Formula, Space group, System, Theory, DOS near E_F (about ±0.4 eV) [states/eV per atom]
Pt2Ni3B2, #12, "neutral V_B center, 35-atom simulation cell", DFT (r2SCAN), 0.702
AgSbSe3, #12, "neutral Se_Ag center, 30-atom simulation cell", DFT (r2SCAN), 0.404
Sr2Au4ZnSi3, #21, "Sn_Si center (5-fold site), 1 of 9 replaced", DFT (r2SCAN), 0.364
LaPt4Ge12, Im-3, -, r2SCAN+SOC, 0.445